Simulation summary

| formula | space group | theory | remark | maximum zone-center phonon frequency (no LO-TO splitting) [cm⁻¹] |
|---|---|---|---|---|
| O4PdSr2 | Pbam | MACE-MPA-0+D3(BJ) (machine-learned potential) | without LO-TO splitting | 483 |